When AgLiWO4 [I-4] is calculated with GGA-PBEsol, the ΔE_f is -1.7 eV atom⁻¹.
When CoPt5 [P4/mmm] is calculated with LDA (remark: doubtful: it includes the strain energy of another functional's geometry), the ΔE_f is 0.0 eV atom⁻¹.
When Pr2HfN2S2 [I4/mmm] is calculated with r²SCAN (remark: doubtful: it includes the strain energy of another functional's geometry), the ΔE_f is -2.2 eV atom⁻¹.
When BaPt3Si [P4/nmm] is calculated with SevenNet-0 (machine-learned potential), the ΔE_f is -0.8 eV atom⁻¹.
We ran PET-MAD-S 1.6+D3(BJ) (machine-learned potential) on RbPbAs [P63mc] and found that its ΔE_f is -0.5 eV atom⁻¹.
When nevskite (bismuth monoselenide) [P-3m1] is calculated with optB86b-vdW (remark: doubtful: it includes the strain energy of another functional's geometry), the ΔE_f is -0.3 eV atom⁻¹. Experimentally, it has a formation enthalpy of -48.1 kJ/mol (298.15 K, direct synthesis calorimetry).
We ran HSE on Tl2TeO4 [I4/mmm] (remark: doubtful: it includes the strain energy of another functional's geometry) and found that its ΔE_f is -0.8 eV atom⁻¹.
When Tl2SnSe3 [P-1] is calculated with GGA-PBEsol, the ΔE_f is -0.3 eV atom⁻¹.
We ran GGA-PBEsol on ZrNbPt12Sb2 [I4/mmm] and found that its ΔE_f is -0.5 eV atom⁻¹.
When AsSbSeTe2 [R3m] is calculated with SCAN+rVV10, the ΔE_f is -0.1 eV atom⁻¹.
When Cs3MoO3Cl3 [R3] is calculated with HSE, the ΔE_f is -1.9 eV atom⁻¹.
We ran r²SCAN on InGaTe2 [I222] (remark: doubtful: it includes the strain energy of another functional's geometry) and found that its ΔE_f is -0.3 eV atom⁻¹.
We ran PET-MAD-S 1.6 (machine-learned potential) on NbW3S4Se4 [P-6m2] (remark: doubtful: it includes the strain energy of another functional's geometry) and found that its ΔE_f is -0.8 eV atom⁻¹.
When C7Br9N [Fdd2] is calculated with rVV10, the ΔE_f is 0.0 eV atom⁻¹.
When CaPtGa6 [P4/mmm] is calculated with r²SCAN, the ΔE_f is -0.5 eV atom⁻¹.
When Ca4MgZn3Ge4 [Imm2] is calculated with SevenNet-0 (machine-learned potential), the ΔE_f is -0.5 eV atom⁻¹.